First-principles data

CeGa₅Pd in P4/mmm / DFT-r2SCAN / average Bader volume of Ce: 19.7 Å³ / average Bader volume of Pd: 19.9 Å³ / average Bader volume of Ga: 18.6 Å³
PbCd(CO3)2 in R-3 / DFT-r2SCAN / average Bader volume of Pb: 21.7 Å³ / average Bader volume of Cd: 14.3 Å³ / average Bader volume of C: 3.4 Å³ / average Bader volume of O: 14.6 Å³
F₂FrH₄N in Pnma / DFT-r2SCAN / average Bader volume of Fr: 40.9 Å³ / average Bader volume of N: 17.6 Å³ / average Bader volume of H: 2.3 Å³ / average Bader volume of F: 18.0 Å³
C₆H₆N₄Ni in Pbcn / r²SCAN+rVV10 / average Bader volume of Ni: 13.8 Å³ / average Bader volume of C: 10.2 Å³ / average Bader volume of N: 11.9 Å³ / average Bader volume of H: 6.1 Å³
(NH4)2SO4 in Pnma / r²SCAN+rVV10 / average Bader volume of N: 15.3 Å³ / average Bader volume of H: 2.5 Å³ / average Bader volume of S: 3.6 Å³ / average Bader volume of O: 16.7 Å³
Ti2BiS in R-3m / DFT-r2SCAN / average Bader volume of Ti: 11.1 Å³ / average Bader volume of Bi: 31.7 Å³ / average Bader volume of S: 21.1 Å³
Ge₂Pd₂Sr in P4/nmm / DFT-r2SCAN / average Bader volume of Sr: 18.1 Å³ / average Bader volume of Pd: 21.4 Å³ / average Bader volume of Ge: 19.0 Å³
GaMgSr₄ in C2/c / DFT-r2SCAN / average Bader volume of Sr: 30.4 Å³ / average Bader volume of Mg: 79.4 Å³ / average Bader volume of Ga: 50.8 Å³